EuBa3Br4F4 (P4mm, no. 99) | r²SCAN | mean atomic volume: 24.5 A^3/atom
yttrium niobium oxide YNbO4 (I41/amd, no. 141) | r²SCAN | crystal density: 4.67 g/cm3 | energy relative to the most stable decomposition products: 121 meV atom⁻¹ | E_coh per atom: 6.99 eV per atom; vs lab value: YNbO4 (β-fergusonite, C2/c): density 5.57 g/cm³ (calculated from cell)
magnesium indium fluoride MgIn2F4 (Imm2, no. 44) | r²SCAN | theoretical bandgap: 2.77 eV
thallium cobalt palladium chloride Tl2CoPdCl6 (P4/mmm, no. 123), element: Pd | PBEsol+U+V | average Hubbard interaction ⟨U⟩ by the linear-response (LR) method: 6.02 eV | average metal–ligand intersite Hubbard V from linear response: 0.68 eV | d character of the VBM (PBEsol+U+V): 19 %
rutile-type CoF2 | r2SCAN+U fit to orders | magnon bandwidth W from a fit to the energies of magnetic configurations: 8 meV | θ_CW (fit to energies of magnetic configurations): -55 K | magnon velocity v_m by energy-mapping analysis: 2.6 km s⁻¹ | molecular-field Néel point (fit to ordered spin states): 40 K; vs lab value: Curie-Weiss temperature -50 K (rutile, Curie-Weiss fit above about 50 K)
lanthanum actinium titanium oxide LaAcTi2O6 (Imm2, no. 44) | r²SCAN | crystal density: 7.32 g/cm3 | energy relative to the most stable decomposition products: 10 meV atom⁻¹ | E_coh per atom: 6.89 eV per atom | total density of states (TDOS) at E_F: 0.34 per eV per atom
ZnV2O4 (Fd-3m) | r²SCAN | formation energy: -2.40 eV per atom
barium hydride BaH2 (Pnma, no. 62) | HSE | theoretical E_g^dir: 4.42 eV
Cs2P4O11 (C2, no. 5) | r²SCAN | r2SCAN electronic dielectric constant: 2.18
Lu2Au2In (P4/mbm) | r²SCAN | formation energy: -0.87 eV per atom
rubidium titanium tantalum telluride Rb2TiTaTe6 (P2/c, no. 13) | GGA-PBEsol | theoretical bandgap: 0.00 eV
zinc iron molybdenum oxide Zn2Fe3MoO8 (Cm, no. 8) | HSE | total magnetic moment per atom: 0.00 μB per atom
strontium palladium hydride SrPd3H (Pm-3m, no. 221) | r²SCAN | total magnetic moment per atom: 0.00 μB per atom
barium tantalum oxide Ba2Ta4O11 (Pm, no. 6) | GGA-PBE | crystal density: 8.47 g/cm3 | energy relative to the most stable decomposition products: 227 meV atom⁻¹ | E_coh per atom: 6.87 eV per atom | total density of states (TDOS) at E_F: 0.23 per eV per atom
sodium copper zinc arsenide Na3CuZn2As3 (P-62m, no. 189) | r2SCAN+rVV10 | formation energy: -0.40 eV per atom
FeCsSiO4 (F-43m, no. 216) | r2SCAN+U | formation energy: -2.41 eV per atom
double perovskite MgPb2TeO6 (R-3, no. 148) | GGA-PBE | crystal density: 8.29 g/cm3 | energy relative to the most stable decomposition products: 19 meV atom⁻¹ | E_coh per atom: 4.27 eV per atom
Cs2Ba2Cu3F12 (C2/m) | GGA-PBE | maximum local magnetic moment: 0.71 Bohr magnetons | volume magnetization μ_0M: 0.11 T | FM stabilisation energy against the most favourable competing order: 4 meV per magnetic atom
CsB2F7 (C2, no. 5) | r²SCAN | crystal density: 2.56 g/cm3 | energy relative to the most stable decomposition products: 12 meV atom⁻¹ | E_coh per atom: 5.07 eV per atom
Na2LiVO4 (Fdd2) | r²SCAN | mean atomic volume: 14.5 A^3/atom
manganese thorium iodide MnThI6 (R3, no. 146) | r2SCAN+U (remark: the magnetic order is undecided) | total magnetic moment per atom: 0.00 μB per atom
LiScSnO4 (Imma) | r²SCAN | total magnetic moment per atom: 0.00 μB per atom
OsSbAs (P21/c, no. 14) | r²SCAN | mean atomic volume: 19.3 A^3/atom
(H2SO4)2(N3S4)(HSO4) (P1) | r2SCAN+D4 | formation energy: -0.79 eV per atom